Calculated properties

1. clean Ir(111), surface Ir atom (bonded to 9 Ir, and to N of the adsorbate; 0.2 Å above the adsorbate-free surface's top heavy atom; one of 2 alike) beside intact adsorbed HfCp(NMe2)3, coverage 0.98 per nm²: r²SCAN on r²SCAN+rVV10 geometries (remark: partly dissociated, with a bond stretched by over 18%) ground-state QTAIM charge of Ir 0.09 e, Q_Bader of Ir (final state, incl. core-hole charge) -0.06 e